Simulation summary

With DFT (r2SCAN), we obtain for the (11-20) face of Rb2BeSiO4 (P63mc) an E_surf of 0.39 J/m².